Calculated properties

cubic HfN (hafnium nitride) (space group Fm-3m), freestanding nanowire (growth direction [110], diameter 0.8 nm), 14 atoms per unit cell, composition Hf7N7 by r2SCAN (remark: magnetic here, unlike the bulk, perhaps spuriously; another spin state competes) → largest atomic magnetic moment 0.47 μB, lowest atomic magnetic moment (negative if opposed to the largest) -0.26 μB, net sum of the atomic magnetic moments (per 14-atom cell) 0.47 μB